First-principles data

## Fe3Mn2 (No. 69), -1.2% biaxial strain in the (001) plane
MACE-MPA-0 (machine-learned potential) results
energy relative to the unstrained structure: 2.717 meV atom⁻¹
⟨σ_∥⟩ (tension positive): -3.362 GPa

## Mo2S6W (No. 8), +1.5% biaxial strain in the (001) plane
PBE+D3(BJ) results
calculated smallest direct gap: 0.660 eV

## AgCoCuSn (No. 25)
PBEsol results
maximum first-shell Ag–neighbour separation r_max: 2.962 Å

## TiW2 (Fmmm)
PBEsol results
mass density: 14.66 g/cm3
mean nearest-neighbour distance: 2.713 Å
a: 3.140 Å
b: 4.491 Å
cell length c: 13.35 Å
mean Ti-site bond distance (CN = 8): 2.737 Å

## InAl3O6 (R-3)
PBE results
a: 4.996 Å
cell length c: 27.14 Å
mass density: 4.955 g/cm3
mean nearest-neighbour distance: 1.912 Å

## Co7Ni (No. 25), +1.5% biaxial strain in the (001) plane, other dimensions held
LDA results
DOS within ~0.2 eV of E_F: 0.889 states/eV per atom
spin polarization near E_F: -66.56 %
maximum local spin moment: 1.695 μ_B

## As2BaNi2 (No. 12), +1.6% biaxial strain in the (001) plane, other dimensions held
PET-OMat-S (machine-learned potential) results
energy relative to the unstrained structure: 4.431 meV atom⁻¹
⟨σ_∥⟩ (tension positive): 2.030 GPa

## Ca4Al6O12S (I-43m)
PBE results
calculated smallest direct gap: 3.727 eV

## C3Si2Sn (No. 156)
PW91 results
conduction-band effective mass: 0.31 mₑ

## Ru3Co6Cu5 (P3m1)
PBEsol results
calculated energy band gap: 0.00 eV

## C12LiMg (No. 191)
r2SCAN results
V/N: 8.6 Å³ per atom

## Al2CuNi (No. 123), +1% biaxial strain in the (001) plane
revPBE results
DOS within ~0.2 eV of E_F: 0.252 states/eV per atom